DFT results

formula	system	method	shortest bond from adsorbate C to surface Mo [Å]	longest Mo-C bond length within the adsorbate [Å]	longest C-C bond length within the adsorbate [Å]
Mo(C6H6)2 adsorbed on Mo(110) precovered with 9.1 O per nm²	1.75 nm² cell	rev-vdW-DF2	2.32	2.34	1.49